Computed values

Within TASK, V_P near the Al$_2$O$_3$/InP(001) interface with In termination (2.0 Å from interface 1 toward the InP bulk, top cation-terminated (001) InP/Al$_2$O$_3$ boundary, bonds to 4 In) (remark: one site in one model; includes a wider rearrangement of the stack; not converged with the cell's size; a charge may be bound only by the small cell; the same calculation in HSE06 missed its lab check) is found to have a spacing of the (q/q−1) and (q+1/q) charge transition levels, U_eff = ε(q/q−1) − ε(q+1/q), at q = 0 of 0.22 eV.

Within PBEsol, the band of the symmetric Si-C stretch of CH3 bonded to Si (one mode per cell) at the reacting site after the step N-H* + SiMe3(NMe2) → N-SiMe3* + HNMe2 on amorphous Si$_3$N$_4$ surface terminated with 4.3 NH$_2$ and 4.3 NH groups per nm² (1.2 nm² supercell) (remark: not checked against measurements; one small patch, and a learned potential made the glass; the product may have lower forms; less sure, as it couples to atoms that were held) is found to have an IR band intensity per simulation cell (electric field along the surface normal) of 0.1 km/mol.

Within LDA, BaTiO$_3$ in the perovskite structure with 1 Nb and 1 N substituting for Ti and O, respectively, per 8 f.u. (minimum-energy arrangement among those tried, cell and ions relaxed to zero stress, Cm, pseudocubic directions a ≤ b ≤ c, single-domain state, fixed cell, 0 K) (remark: the same calculation in r2SCAN+rVV10 missed its lab check; the cell is polar, so this may be a frozen ferroelectric's response) is found to have a directionally averaged static relative permittivity ε$_r$ of 72.8, a static ε$_r$ (E ∥ a) of 88.7, a static κ along the b axis of 88.7 and a static permittivity ε$_c$ of 41.0.

Within HSE06, substitutional Sn on an Ga site with added H near the amorphous HfO$_2$/amorphous InGaZnO$_4$ interface (1.2 Å from interface 1 on the amorphous InGaZnO$_4$ side) (remark: one site in one model; includes a wider rearrangement of the stack; an unsure charge correction; not checked against measurements) is found to have a H dissociation energy to interstitial H 5.8 Å into a-InGaZnO$_4$, E$_F$ at the VBM of a-InGaZnO$_4$ of -0.17 eV, a H binding energy relative to interstitial H 5.8 Å into a-InGaZnO$_4$, positive if bound, E$_F$ at midgap of a-InGaZnO$_4$ of -0.17 eV and a H dissociation energy to interstitial H 5.8 Å into a-InGaZnO$_4$, E$_F$ at the CBM of a-InGaZnO$_4$ of -0.17 eV.

Within r2SCAN+rVV10, perovskite-type KTaO$_3$ in which sodium replaces 1 of the potassium atoms in 8 formula units (fully relaxed) (remark: not checked against measurements) is found to have an energy with respect to 0.875 KTaO$_3$ + 0.125 NaTaO$_3$ in their perovskite phases of 22.2 meV per formula unit.

Re in P6$_3$/mmc was studied in RPBE on rescaled r2SCAN geometries (remark: not checked against measurements), where its bulk ballistic conductance per unit area along [2$\bar{1}$$\bar{1}$0] at 300 K equals 1.10 ×10¹⁵ S/m².

Within harmonic transition-state theory on rev-vdW-DF2, the reaction H2* + Cl* → HCl* + H* on Al-terminated RuAl(100) precovered with 5.6 Cl per nm² (1.07 nm² surface supercell) (remark: this method missed its lab check on clean surfaces' barriers; the search may have missed a lower arrangement of the layer) is found to have a log10 of the forward rate constant in site⁻¹ s⁻¹ at 200 °C and unit coverages of 1.0, a log10 of the forward rate constant in site⁻¹ s⁻¹ at 300 °C and unit coverages of 3.0 and a log10 of the forward rate constant in site⁻¹ s⁻¹ at 400 °C and unit coverages of 4.4.

O diffusion along the coincidence interface of Ru(0001) with Al-terminated α-Al2O3(0001) (3:1 coincidence cell, rotation angle 30°, Al$_2$O$_3$ strained by -1.6% and -1.6%) was studied in r²SCAN (remark: this method missed its lab check; an idealized interface; some host atoms leave their sites in the lowest form; the cell's two interfaces act on each other across the thin layer), where its excess energy of O on an interstitial site over the most favorable O configuration there equals 0.00 eV.